trigonal Cs₂SnF₆ (P-3m1, #164) / DFT (PBE) / highest zone-center phonon frequency of the computed cell 516.4 cm^-1
tetragonal YInN₂ (P4/mmm, #123) / PET-OMat-S (machine-learned potential) / highest zone-center phonon frequency of the computed cell 454.7 cm^-1 / energy of mixing ΔE_mix (reference states: YN and InN, both in space group Fm-3m) 30.79 meV per atom
Ba2H3NO6 (P-62m) / DFT (PBEsol) / highest zone-center phonon frequency of the computed cell 3666 cm^-1
gamma-CuBr (F-43m, #216) / GFN1-xTB (tight binding) / highest zone-center phonon frequency of the computed cell 178.9 cm^-1
MgZnI4 (P2/m) / PET-MAD-S 1.6+D3(BJ) (machine-learned potential) / highest zone-center phonon frequency of the computed cell 252.1 cm^-1 / energy of mixing ΔE_mix (reference states: MgI₂ and ZnI₂, both in space group P-3m1) 2.947 meV per atom
cubic Ta₆SnPb (Pm-3, #200) / PET-OMat-S (machine-learned potential) / highest zone-center phonon frequency of the computed cell 197.8 cm^-1
K3AgCrSeO8 (P3m1) / DFT (PBE) / highest zone-center phonon frequency of the computed cell 951.7 cm^-1
LiNbO3-type LiTaO₃ / DFT (r2SCAN) / highest zone-center phonon frequency of the computed cell 917.4 cm^-1
monoclinic Al₂AsP (P2₁/m, #11) / LAK / highest zone-center phonon frequency of the computed cell 434.6 cm^-1
tetragonal BaSrCu₄B₄O₁₂ (I422, #97) / MACE-MPA-0 (machine-learned potential) (remark: not the ground state) / highest zone-center phonon frequency of the computed cell 1250 cm^-1 / energy of mixing ΔE_mix (reference states: SrCu₂B₂O₆ and BaCu₂B₂O₆, both in space group I4/mcm) 3.844 meV per atom
orthorhombic InGa₃Sb₃As (Amm2, #38) / PBE+D3(BJ) / highest zone-center phonon frequency of the computed cell 233.0 cm^-1
orthorhombic YScAlInN₄ (Pmm2, #25) / PET-MAD-S 1.6 (machine-learned potential) / highest zone-center phonon frequency of the computed cell 685.3 cm^-1